Relaxed structures from a DFT study of these cases:
- the reaction Hf* + Cl* + Hacnac(g) → Hf(acnac)* + HCl(g) (acnac = 4-iminopent-2-en-2-olate) at a top Hf atom (originally bonded to 4 O and 3 Cl) on chlorinated monoclinic HfO2(-111), with 9.2 Cl per nm²
- the reaction Hf(acnac)* + 3 Cl* → Hf vacancy + HfCl3(acnac)(g) (acnac = 4-iminopent-2-en-2-olate) at a top Hf atom (originally bonded to 4 O and 3 Cl) on chlorinated monoclinic HfO2(-111), with 9.2 Cl per nm²
- the reaction Hf* + 4 Cl* → Hf vacancy + HfCl4(g) at a top Hf atom (originally bonded to 4 O and 3 Cl) on chlorinated monoclinic HfO2(-111), with 9.2 Cl per nm²
- the reaction Hf* + 4 Cl* + Hacnac(g) → Hf vacancy + HfCl3(acnac)(g) + HCl(g) (acnac = 4-iminopent-2-en-2-olate) at a top Hf atom (originally bonded to 4 O and 3 Cl) on chlorinated monoclinic HfO2(-111), with 9.2 Cl per nm²
- a top Hf atom (originally bonded to 4 O and 3 Cl) carrying 1 acnac (the surface has 1 Cl fewer; acnac = 4-iminopent-2-en-2-olate) on chlorinated monoclinic HfO2(-111), with 9.2 Cl per nm²

They can include metastable forms and reference structures, such as a clean host or a free molecule. Learned potentials proposed many of the starting structures, and made any amorphous part.

A slab (C5Cl23H8Hf36NO61), relaxed in r2SCAN+rVV10 with the first 42 atoms held:
134
Lattice="11.8704 0 0 -4.9449 11.0328 0 0 0 30" pbc="T T F"
Cl 4.511 2.11 6
Cl -1.092 5.788 6.001
Cl 5.171 9.465 6
Cl -0.351 2.509 6.469
Cl 5.913 6.187 6.468
Cl 0.31 9.863 6.469
Cl 7.944 3.608 6.684
Cl 2.34 7.286 6.684
Cl -3.265 10.963 6.684
Cl 7.888 0.628 6.99
Cl 2.283 4.305 6.99
Cl -3.322 7.982 6.99
O 10.39 0.469 8.192
Hf 9.594 2.335 8.177
O 4.785 4.146 8.191
Hf 3.989 6.012 8.177
O -0.821 7.824 8.192
Hf -1.616 9.69 8.177
Hf 3.752 2.41 8.281
Hf -1.853 6.087 8.281
Hf 4.413 9.765 8.281
O 4.139 0.48 8.472
O -1.466 4.158 8.473
O 4.799 7.835 8.473
Hf 6.124 0.074 8.667
Hf 0.519 3.752 8.666
Hf 6.784 7.429 8.666
O 1.78 2.051 8.759
O 8.045 5.729 8.76
O 2.44 9.406 8.759
Hf 0.452 0.42 8.874
Hf 6.717 4.098 8.874
Hf 1.112 7.775 8.874
O 5.896 2.092 9.122
O 0.29 5.77 9.121
O 6.556 9.447 9.121
O -0.585 2.196 9.509
O 5.681 5.873 9.509
O 0.076 9.551 9.509
O 8.383 2.891 9.671
O 2.777 6.569 9.671
O -2.828 10.246 9.671
O 3.769 2.918 10.386
O -1.838 6.61 10.38
O 4.432 10.285 10.401
O 6.63 0.205 10.742
O 1.017 3.856 10.732
O 7.291 7.558 10.76
O 0.233 0.294 10.991
O 6.501 3.952 11.004
O 0.889 7.658 10.985
Hf 5.451 2.047 11.299
Hf -0.171 5.71 11.263
Hf 6.108 9.375 11.29
O 4.865 7.769 11.436
O 4.195 0.423 11.452
O -1.406 4.081 11.465
Hf -0.264 2.316 11.625
Hf 0.384 9.684 11.615
Hf 8.536 3.464 11.675
Hf 5.994 5.992 11.689
Hf 2.941 7.189 11.651
Hf -2.674 10.847 11.658
O 9.687 1.676 11.849
O -1.542 9.061 11.842
O 4.04 5.382 11.857
Hf 8.432 0.05 11.983
Hf 2.839 3.74 11.958
Hf -2.785 7.411 11.969
O 8.1 5.476 12.249
O 1.759 1.833 12.31
O 2.404 9.22 12.267
O 1.604 5.573 12.46
O -3.964 9.291 12.509
O 7.236 1.867 12.556
O 4.517 2.882 12.897
O -1.08 6.543 12.883
O 5.126 10.122 12.931
O 6.133 6.355 13.631
O -0.106 2.907 13.662
O 3.12 7.308 13.686
O 0.527 10.264 13.653
O 8.802 3.544 13.773
O -2.348 10.98 13.764
O 2.443 3.748 14.134
O -3.233 7.367 14.119
O 3.059 10.969 14.205
Hf 1.545 1.693 14.425
Hf 7.722 5.358 14.371
Hf 2.089 5.773 14.436
Hf 2.206 9.022 14.387
O 0.194 0.07 14.528
Hf -3.464 9.396 14.529
Hf 7.717 1.99 14.599
O 6.434 3.701 14.605
O 0.841 7.437 14.614
O 9.717 1.558 14.836
O -1.497 8.995 14.851
Hf 4.44 3.496 15.045
Hf -1.162 7.033 14.968
Hf 5.123 10.635 15.003
O 3.475 1.706 15.148
Hf -1.387 3.424 15.135
O -2.164 5.283 15.103
Hf -0.69 10.834 15.147
O 3.935 5.505 15.289
O 3.99 8.83 15.439
Cl 0.41 5.159 16.196
Cl 6.701 8.812 16.196
Cl 5.991 1.418 16.299
Hf 4.656 7.135 16.309
Cl 0.341 2.206 16.618
Cl 0.987 9.497 16.625
Cl 6.788 5.774 16.706
Cl -2.607 10.661 16.828
Cl 8.65 3.167 16.871
Cl -1.944 7.323 17.283
O 2.939 6.972 17.354
Cl 4.615 10.998 17.377
Cl 3.977 3.623 17.458
H 0.385 7.173 18.138
N 5.299 7.608 18.338
H 6.3 7.721 18.46
C 2.482 7.219 18.564
H 1.047 5.705 18.845
C 1.097 6.796 18.87
C 4.644 7.977 19.415
C 3.257 7.794 19.537
H 0.801 7.137 19.859
H 5.544 9.658 20.307
H 2.792 8.023 20.484
C 5.403 8.598 20.542
H 6.39 8.147 20.649
H 4.865 8.526 21.485

A slab (C5Cl23H8Hf36NO61), relaxed in r2SCAN+rVV10 with the first 42 atoms held:
134
Lattice="11.8704 0 0 -4.9449 11.0328 0 0 0 30" pbc="T T F"
Cl 4.511 2.11 6
Cl -1.092 5.788 6.001
Cl 5.171 9.465 6
Cl -0.351 2.509 6.469
Cl 5.913 6.187 6.468
Cl 0.31 9.863 6.469
Cl 7.944 3.608 6.684
Cl 2.34 7.286 6.684
Cl -3.265 10.963 6.684
Cl 7.888 0.628 6.99
Cl 2.283 4.305 6.99
Cl -3.322 7.982 6.99
O 10.39 0.469 8.192
Hf 9.594 2.335 8.177
O 4.785 4.146 8.191
Hf 3.989 6.012 8.177
O -0.821 7.824 8.192
Hf -1.616 9.69 8.177
Hf 3.752 2.41 8.281
Hf -1.853 6.087 8.281
Hf 4.413 9.765 8.281
O 4.139 0.48 8.472
O -1.466 4.158 8.473
O 4.799 7.835 8.473
Hf 6.124 0.074 8.667
Hf 0.519 3.752 8.666
Hf 6.784 7.429 8.666
O 1.78 2.051 8.759
O 8.045 5.729 8.76
O 2.44 9.406 8.759
Hf 0.452 0.42 8.874
Hf 6.717 4.098 8.874
Hf 1.112 7.775 8.874
O 5.896 2.092 9.122
O 0.29 5.77 9.121
O 6.556 9.447 9.121
O -0.585 2.196 9.509
O 5.681 5.873 9.509
O 0.076 9.551 9.509
O 8.383 2.891 9.671
O 2.777 6.569 9.671
O -2.828 10.246 9.671
O 3.761 2.927 10.389
O -1.834 6.598 10.37
O 4.423 10.273 10.39
O 6.636 0.186 10.742
O 1.018 3.872 10.745
O 7.274 7.553 10.753
O 0.226 0.294 10.98
O 6.489 3.962 10.997
O 0.892 7.645 10.986
Hf 5.444 2.042 11.285
Hf -0.153 5.702 11.27
Hf 6.102 9.383 11.275
O 4.204 0.412 11.427
O -1.418 4.086 11.449
O 4.852 7.763 11.462
Hf -0.277 2.312 11.618
Hf 0.391 9.672 11.621
Hf -2.669 10.859 11.641
Hf 8.523 3.471 11.657
Hf 5.974 6.014 11.697
Hf 2.924 7.155 11.689
O 9.671 1.677 11.821
O -1.533 9.054 11.831
O 4.058 5.369 11.862
Hf -2.781 7.42 11.937
Hf 8.428 0.05 11.977
Hf 2.822 3.74 11.98
O 1.759 1.831 12.279
O 8.023 5.502 12.256
O 2.418 9.168 12.295
O 7.236 1.88 12.52
O 1.629 5.594 12.518
O -3.956 9.293 12.464
O 4.497 2.839 12.891
O -1.096 6.522 12.858
O 5.142 10.15 12.898
O -0.118 2.893 13.626
O 0.546 10.273 13.638
O 8.82 3.556 13.735
O 6.088 6.514 13.744
O -2.318 10.98 13.722
O 3.243 7.277 13.802
O 2.4 3.702 14.139
O -3.212 7.371 14.07
O 3.044 10.996 14.162
Hf 1.549 1.69 14.402
Hf 7.764 5.362 14.362
Hf 2.22 9.027 14.409
O 0.223 0.078 14.457
O 6.464 3.698 14.516
O 0.859 7.429 14.546
Hf -3.428 9.4 14.469
Hf 7.724 1.995 14.563
Hf 2.141 5.733 14.569
O 9.716 1.573 14.778
O -1.467 8.984 14.809
Hf -1.14 7.03 14.915
Hf 4.491 3.378 15.004
O 4.088 5.315 14.997
Hf 5.168 10.677 14.97
Hf -1.396 3.422 15.091
O -2.189 5.291 15.083
Hf -0.684 10.813 15.137
O 3.457 1.646 15.152
O 4.064 8.954 15.318
Hf 4.842 7.089 15.564
Cl 0.308 5.073 16.076
Cl 6.776 8.831 16.098
Cl 5.992 1.456 16.28
Cl 0.332 2.17 16.585
Cl 6.846 5.724 16.608
O 2.813 6.759 16.597
Cl 0.99 9.525 16.612
Cl 8.668 3.142 16.843
Cl -2.591 10.621 16.811
Cl -1.918 7.324 17.233
Cl 4.685 11.031 17.34
Cl 3.855 3.658 17.372
N 5.164 7.521 17.717
C 2.379 7.087 17.815
H 0.238 6.695 17.93
H 6.138 7.517 17.99
H 1.31 5.366 18.42
C 1.175 6.449 18.421
C 3.053 7.931 18.658
C 4.442 8.074 18.652
H 1.095 6.772 19.455
H 2.536 8.244 19.553
H 6.151 8.899 19.66
C 5.099 8.689 19.848
H 4.595 9.621 20.103
H 5.016 8.017 20.705

A slab (C5Cl23H8Hf36NO61), relaxed in r2SCAN+rVV10 with the first 42 atoms held:
134
Lattice="11.8704 0 0 -4.9449 11.0328 0 0 0 30" pbc="T T F"
Cl 4.511 2.11 6
Cl -1.092 5.788 6.001
Cl 5.171 9.465 6
Cl -0.351 2.509 6.469
Cl 5.913 6.187 6.468
Cl 0.31 9.863 6.469
Cl 7.944 3.608 6.684
Cl 2.34 7.286 6.684
Cl -3.265 10.963 6.684
Cl 7.888 0.628 6.99
Cl 2.283 4.305 6.99
Cl -3.322 7.982 6.99
O 10.39 0.469 8.192
Hf 9.594 2.335 8.177
O 4.785 4.146 8.191
Hf 3.989 6.012 8.177
O -0.821 7.824 8.192
Hf -1.616 9.69 8.177
Hf 3.752 2.41 8.281
Hf -1.853 6.087 8.281
Hf 4.413 9.765 8.281
O 4.139 0.48 8.472
O -1.466 4.158 8.473
O 4.799 7.835 8.473
Hf 6.124 0.074 8.667
Hf 0.519 3.752 8.666
Hf 6.784 7.429 8.666
O 1.78 2.051 8.759
O 8.045 5.729 8.76
O 2.44 9.406 8.759
Hf 0.452 0.42 8.874
Hf 6.717 4.098 8.874
Hf 1.112 7.775 8.874
O 5.896 2.092 9.122
O 0.29 5.77 9.121
O 6.556 9.447 9.121
O -0.585 2.196 9.509
O 5.681 5.873 9.509
O 0.076 9.551 9.509
O 8.383 2.891 9.671
O 2.777 6.569 9.671
O -2.828 10.246 9.671
O 3.761 2.925 10.385
O -1.841 6.604 10.37
O 4.424 10.274 10.388
O 6.634 0.189 10.745
O 1.013 3.862 10.742
O 7.278 7.549 10.753
O 0.229 0.297 10.98
O 6.492 3.967 10.992
O 0.889 7.648 10.986
Hf 5.441 2.041 11.282
Hf -0.162 5.705 11.269
Hf 6.107 9.385 11.273
O 4.202 0.413 11.429
O -1.42 4.081 11.442
O 4.855 7.767 11.458
Hf -0.278 2.312 11.623
Hf 0.393 9.67 11.628
Hf -2.67 10.856 11.645
Hf 8.525 3.478 11.659
Hf 5.977 6.014 11.681
Hf 2.924 7.163 11.682
O 9.667 1.684 11.844
O -1.531 9.053 11.839
O 4.064 5.371 11.856
Hf 8.428 0.045 11.978
Hf 2.824 3.742 11.971
Hf -2.776 7.417 11.95
O 1.755 1.835 12.285
O 8.013 5.501 12.277
O 2.421 9.174 12.298
O 7.234 1.897 12.515
O 1.628 5.586 12.479
O -3.953 9.29 12.474
O 4.503 2.847 12.889
O -1.129 6.486 12.86
O 5.165 10.18 12.883
O 0.553 10.282 13.639
O -0.138 2.889 13.65
O 6.095 6.551 13.74
O -2.315 10.989 13.726
O 8.843 3.556 13.755
O 3.239 7.264 13.771
O 2.39 3.698 14.129
O -3.209 7.378 14.1
O 3.047 11.013 14.147
O 0.231 0.092 14.446
Hf 1.56 1.697 14.403
Hf 7.779 5.379 14.384
O 0.809 7.435 14.415
Hf 2.205 9.009 14.422
Hf 7.72 2.005 14.536
O 6.475 3.727 14.527
Hf 2.104 5.724 14.532
Hf -3.429 9.41 14.486
O -1.472 8.997 14.819
O 9.687 1.576 14.924
Hf 4.497 3.4 15.007
O 4.074 5.326 14.978
Hf -1.137 7.045 14.953
Hf 5.194 10.675 14.964
Hf -1.384 3.441 15.129
O -2.193 5.302 15.126
Hf -0.678 10.828 15.135
O 3.468 1.664 15.158
O 4.112 8.983 15.186
Hf 4.881 7.118 15.452
Cl 0.313 5.07 16.167
Cl 6.801 8.877 16.156
Cl 6.026 1.478 16.273
Cl 0.331 2.144 16.612
Cl 6.839 5.813 16.622
Cl 0.969 9.569 16.611
Cl 2.549 6.933 16.702
Cl -2.57 10.641 16.82
Cl 8.693 3.183 16.94
H 9.551 0.937 17.142
N 4.812 10.971 17.147
Cl -1.71 7.339 17.299
Cl 3.941 3.667 17.38
O 4.917 7.681 17.444
C 4.931 10.64 18.432
C 5.176 8.068 18.627
H 10.382 1.585 19.105
C 5.176 9.395 19.053
H 8.701 1.137 19.349
C 9.726 0.761 19.396
H 6.489 6.601 19.407
H 4.794 6.146 19.454
C 5.482 6.979 19.609
H 5.34 9.485 20.118
H 9.942 0.48 20.423
H 5.438 7.322 20.64

A slab (C5Cl23H8Hf36NO61), relaxed in r2SCAN+rVV10 with the first 42 atoms held:
134
Lattice="11.8704 0 0 -4.9449 11.0328 0 0 0 30" pbc="T T F"
Cl 4.511 2.11 6
Cl -1.092 5.788 6.001
Cl 5.171 9.465 6
Cl -0.351 2.509 6.469
Cl 5.913 6.187 6.468
Cl 0.31 9.863 6.469
Cl 7.944 3.608 6.684
Cl 2.34 7.286 6.684
Cl -3.265 10.963 6.684
Cl 7.888 0.628 6.99
Cl 2.283 4.305 6.99
Cl -3.322 7.982 6.99
O 10.39 0.469 8.192
Hf 9.594 2.335 8.177
O 4.785 4.146 8.191
Hf 3.989 6.012 8.177
O -0.821 7.824 8.192
Hf -1.616 9.69 8.177
Hf 3.752 2.41 8.281
Hf -1.853 6.087 8.281
Hf 4.413 9.765 8.281
O 4.139 0.48 8.472
O -1.466 4.158 8.473
O 4.799 7.835 8.473
Hf 6.124 0.074 8.667
Hf 0.519 3.752 8.666
Hf 6.784 7.429 8.666
O 1.78 2.051 8.759
O 8.045 5.729 8.76
O 2.44 9.406 8.759
Hf 0.452 0.42 8.874
Hf 6.717 4.098 8.874
Hf 1.112 7.775 8.874
O 5.896 2.092 9.122
O 0.29 5.77 9.121
O 6.556 9.447 9.121
O -0.585 2.196 9.509
O 5.681 5.873 9.509
O 0.076 9.551 9.509
O 8.383 2.891 9.671
O 2.777 6.569 9.671
O -2.828 10.246 9.671
O 3.767 2.916 10.388
O -1.843 6.615 10.365
O 4.423 10.271 10.395
O 6.633 0.191 10.745
O 1.015 3.857 10.737
O 7.277 7.558 10.756
O 0.229 0.292 10.98
O 6.489 3.958 10.997
O 0.89 7.655 10.984
Hf 5.452 2.032 11.285
Hf -0.172 5.706 11.26
Hf 6.108 9.388 11.279
O 4.201 0.412 11.435
O -1.419 4.081 11.44
O 4.859 7.767 11.459
Hf -0.277 2.311 11.62
Hf 0.394 9.674 11.636
Hf 8.526 3.468 11.661
Hf 5.977 6.01 11.679
Hf 2.925 7.172 11.672
Hf -2.671 10.852 11.651
O 9.671 1.68 11.825
O 4.062 5.367 11.843
O -1.532 9.059 11.848
Hf 8.431 0.044 11.989
Hf 2.824 3.734 11.961
Hf -2.778 7.423 11.953
O 1.755 1.825 12.281
O 8.024 5.503 12.255
O 2.416 9.187 12.303
O 7.242 1.879 12.53
O 1.622 5.585 12.452
O -3.954 9.297 12.497
O 4.497 2.824 12.898
O -1.128 6.496 12.851
O 5.161 10.178 12.897
O -0.128 2.887 13.642
O 8.847 3.554 13.745
O 6.106 6.528 13.735
O 3.212 7.275 13.743
O 0.544 10.293 13.653
O -2.319 11.011 13.758
O 2.372 3.687 14.116
O -3.208 7.379 14.104
O 3.051 10.989 14.181
Hf 1.555 1.707 14.408
Hf 7.807 5.361 14.363
O 0.795 7.449 14.396
Hf 2.219 9.003 14.431
O 0.228 0.073 14.491
O 6.485 3.717 14.504
Hf 2.074 5.727 14.478
Hf -3.446 9.408 14.521
Hf 7.743 1.994 14.569
O 9.722 1.572 14.823
O 4.044 5.324 14.844
O -1.486 9.01 14.831
Hf -1.136 7.056 14.948
Hf 4.516 3.408 14.98
Hf 5.183 10.671 14.98
Hf -1.377 3.429 15.128
O -2.156 5.297 15.097
Hf -0.69 10.844 15.146
O 4.156 8.91 15.207
O 3.432 1.706 15.274
Hf 4.895 7.039 15.451
Cl 0.339 5.056 16.159
Cl 6.773 8.824 16.217
Cl 5.998 1.488 16.281
Cl 0.329 2.132 16.616
Cl 6.958 5.816 16.587
Cl 0.959 9.569 16.608
Cl 2.548 6.936 16.652
Cl 8.672 3.148 16.866
O 4.448 4.033 16.942
Cl -2.566 10.602 16.861
Cl -1.661 7.318 17.305
Cl 4.561 10.922 17.353
N 4.945 7.257 17.741
H 4.989 8.255 17.949
C 4.329 4.077 18.234
H 3.071 2.36 18.319
H 4.735 2.059 18.793
C 4.796 6.578 18.846
C 3.916 2.78 18.869
C 4.542 5.179 19.037
H 3.648 2.893 19.917
H 5.035 8.41 19.972
H 4.421 4.943 20.087
C 4.827 7.354 20.139
H 3.868 7.261 20.653
H 5.591 6.944 20.802

A slab (C5Cl23H8Hf36NO61), relaxed in r2SCAN+rVV10 with the first 42 atoms held:
134
Lattice="11.8704 0 0 -4.9449 11.0328 0 0 0 30" pbc="T T F"
Cl 4.511 2.11 6
Cl -1.092 5.788 6.001
Cl 5.171 9.465 6
Cl -0.351 2.509 6.469
Cl 5.913 6.187 6.468
Cl 0.31 9.863 6.469
Cl 7.944 3.608 6.684
Cl 2.34 7.286 6.684
Cl -3.265 10.963 6.684
Cl 7.888 0.628 6.99
Cl 2.283 4.305 6.99
Cl -3.322 7.982 6.99
O 10.39 0.469 8.192
Hf 9.594 2.335 8.177
O 4.785 4.146 8.191
Hf 3.989 6.012 8.177
O -0.821 7.824 8.192
Hf -1.616 9.69 8.177
Hf 3.752 2.41 8.281
Hf -1.853 6.087 8.281
Hf 4.413 9.765 8.281
O 4.139 0.48 8.472
O -1.466 4.158 8.473
O 4.799 7.835 8.473
Hf 6.124 0.074 8.667
Hf 0.519 3.752 8.666
Hf 6.784 7.429 8.666
O 1.78 2.051 8.759
O 8.045 5.729 8.76
O 2.44 9.406 8.759
Hf 0.452 0.42 8.874
Hf 6.717 4.098 8.874
Hf 1.112 7.775 8.874
O 5.896 2.092 9.122
O 0.29 5.77 9.121
O 6.556 9.447 9.121
O -0.585 2.196 9.509
O 5.681 5.873 9.509
O 0.076 9.551 9.509
O 8.383 2.891 9.671
O 2.777 6.569 9.671
O -2.828 10.246 9.671
O 3.768 2.913 10.352
O -1.873 6.595 10.417
O 4.45 10.292 10.418
O 6.628 0.186 10.734
O 0.997 3.863 10.727
O 7.284 7.555 10.765
O 0.23 0.269 10.997
O 6.49 3.97 10.969
O 0.887 7.654 10.991
Hf 5.476 1.997 11.226
Hf -0.2 5.713 11.28
Hf 6.099 9.375 11.316
O 4.846 7.764 11.399
O 4.21 0.402 11.489
O -1.423 4.085 11.5
Hf -0.272 2.29 11.602
Hf 5.992 5.969 11.562
Hf 0.388 9.652 11.641
Hf 8.504 3.494 11.735
Hf 2.922 7.192 11.698
Hf -2.676 10.811 11.681
O 4.055 5.37 11.833
O -1.554 9.039 11.832
O 9.681 1.694 11.883
Hf 2.789 3.768 11.897
Hf 8.41 0.089 11.985
Hf -2.794 7.404 12.052
O 1.779 1.815 12.276
O 2.446 9.215 12.269
O 7.944 5.519 12.371
O 7.232 1.938 12.462
O 1.594 5.597 12.456
O -3.954 9.271 12.581
O 4.494 2.849 12.785
O -1.092 6.545 12.922
O 5.155 10.145 12.973
O -0.117 2.801 13.592
O 0.494 10.026 13.666
O 3.062 7.294 13.765
O -2.317 11 13.803
O 8.833 3.59 13.851
Cl 5.764 6.696 13.941
O 2.529 3.743 14.018
O 8.037 0.025 14.106
O -3.199 7.319 14.224
Hf 1.524 1.706 14.406
Hf 2.203 9.036 14.422
Hf 1.934 5.724 14.507
O 0.22 0.138 14.6
O 6.447 3.821 14.57
Hf 7.806 5.372 14.649
Hf 7.605 2.005 14.679
Hf 4.541 3.151 14.728
Hf -3.439 9.373 14.669
O 5.64 1.395 14.858
Hf -1.266 3.536 15.047
O 0.129 5.114 14.986
O 0.933 7.513 14.998
O -1.471 8.941 14.977
Hf 5.131 10.728 14.982
O 9.708 1.648 15.133
Hf -1.079 6.923 15.076
Hf -0.698 10.909 15.134
O 3.282 1.74 15.456
O -2.26 5.237 15.52
O 3.693 9.301 15.825
Cl 6.539 8.758 16.057
Cl 3.726 5.139 16.217
Cl 0.471 2.617 16.62
Cl 1.012 10.025 16.786
Cl 7.038 5.748 16.891
Cl -2.639 10.539 16.888
Cl 7.563 2.353 17.06
Cl -1.045 7.147 17.504
Cl 10.149 0.139 17.617
H 1.385 7.474 17.873
Hf 3.474 9.367 17.875
N 2.361 7.516 18.18
H 0.797 5.491 18.473
O 4.857 8.264 18.719
H 2.122 4.391 18.941
C 2.681 6.45 18.895
C 1.67 5.37 19.111
H 7.103 7.163 19.319
C 4.988 7.148 19.392
C 3.951 6.26 19.49
Cl 2.536 10.476 19.729
H 4.113 5.343 20.039
C 6.31 6.956 20.039
H 1.338 5.393 20.153
H 6.424 5.95 20.434
H 6.411 7.68 20.853

A slab (C5Cl23H8Hf36NO61), relaxed in r2SCAN+rVV10 with the first 42 atoms held:
134
Lattice="11.8704 0 0 -4.9449 11.0328 0 0 0 30" pbc="T T F"
Cl 4.511 2.11 6
Cl -1.092 5.788 6.001
Cl 5.171 9.465 6
Cl -0.351 2.509 6.469
Cl 5.913 6.187 6.468
Cl 0.31 9.863 6.469
Cl 7.944 3.608 6.684
Cl 2.34 7.286 6.684
Cl -3.265 10.963 6.684
Cl 7.888 0.628 6.99
Cl 2.283 4.305 6.99
Cl -3.322 7.982 6.99
O 10.39 0.469 8.192
Hf 9.594 2.335 8.177
O 4.785 4.146 8.191
Hf 3.989 6.012 8.177
O -0.821 7.824 8.192
Hf -1.616 9.69 8.177
Hf 3.752 2.41 8.281
Hf -1.853 6.087 8.281
Hf 4.413 9.765 8.281
O 4.139 0.48 8.472
O -1.466 4.158 8.473
O 4.799 7.835 8.473
Hf 6.124 0.074 8.667
Hf 0.519 3.752 8.666
Hf 6.784 7.429 8.666
O 1.78 2.051 8.759
O 8.045 5.729 8.76
O 2.44 9.406 8.759
Hf 0.452 0.42 8.874
Hf 6.717 4.098 8.874
Hf 1.112 7.775 8.874
O 5.896 2.092 9.122
O 0.29 5.77 9.121
O 6.556 9.447 9.121
O -0.585 2.196 9.509
O 5.681 5.873 9.509
O 0.076 9.551 9.509
O 8.383 2.891 9.671
O 2.777 6.569 9.671
O -2.828 10.246 9.671
O 3.773 2.913 10.36
O -1.874 6.598 10.414
O 4.449 10.286 10.411
O 6.633 0.195 10.737
O 0.999 3.861 10.728
O 7.284 7.557 10.76
O 0.227 0.271 10.998
O 6.49 3.967 10.973
O 0.884 7.652 10.989
Hf 5.474 1.999 11.227
Hf -0.199 5.716 11.277
Hf 6.109 9.369 11.302
O 4.843 7.759 11.386
O 4.207 0.402 11.468
O -1.424 4.089 11.487
Hf -0.282 2.298 11.62
Hf 5.988 5.97 11.564
Hf 0.382 9.656 11.639
Hf 8.51 3.506 11.728
Hf 2.922 7.185 11.698
Hf -2.679 10.817 11.682
O 4.06 5.358 11.846
O -1.551 9.043 11.838
O 9.67 1.693 11.862
Hf 2.785 3.76 11.904
Hf 8.415 0.079 11.978
Hf -2.795 7.407 12.05
O 1.771 1.819 12.281
O 2.438 9.207 12.262
O 7.939 5.53 12.37
O 7.235 1.942 12.486
O 1.59 5.589 12.453
O -3.951 9.276 12.572
O 4.494 2.809 12.808
O -1.087 6.551 12.917
O 5.147 10.123 12.952
O -0.133 2.81 13.615
O 0.498 10.081 13.662
O 8.847 3.615 13.825
O 3.057 7.281 13.757
O -2.301 11.008 13.799
Cl 5.778 6.744 13.933
O 2.532 3.748 14.02
O 8.013 0 14.101
O -3.191 7.34 14.215
Hf 1.508 1.713 14.405
Hf 2.202 9.029 14.409
O 6.447 3.832 14.54
Hf 1.913 5.714 14.503
O 0.236 0.123 14.575
Hf 7.641 2.01 14.621
Hf 4.546 3.172 14.743
Hf 7.796 5.384 14.658
Hf -3.418 9.384 14.663
O 9.749 1.579 14.946
Hf 5.146 10.683 14.945
O 0.117 5.098 15.01
O 0.925 7.517 14.976
O -1.453 8.96 14.993
O 5.706 1.448 15.05
Hf -1.321 3.53 15.105
Hf -1.079 6.934 15.067
Hf -0.684 10.929 15.143
O 3.291 1.746 15.432
O -2.266 5.287 15.495
O 3.703 9.241 15.795
Cl 6.581 8.799 16.093
Cl 3.717 5.146 16.219
Cl 0.45 2.575 16.632
Cl 1.045 10.013 16.786
Cl 8.243 2.882 16.873
Cl 6.971 5.843 16.868
Cl -2.606 10.566 16.896
Cl -1.012 7.134 17.504
Cl 10.043 0.152 17.57
Hf 3.462 9.296 17.839
H 1.355 7.437 17.856
H 1.224 4.99 18.215
N 2.331 7.472 18.165
O 4.848 8.19 18.683
C 2.623 6.433 18.934
C 1.568 5.399 19.167
H 7.059 7.033 19.347
C 4.946 7.105 19.407
C 3.884 6.244 19.542
H 0.695 5.859 19.635
Cl 2.561 10.405 19.722
H 1.928 4.586 19.792
H 4.027 5.356 20.14
C 6.256 6.909 20.075
H 6.329 5.932 20.544
H 6.381 7.688 20.833
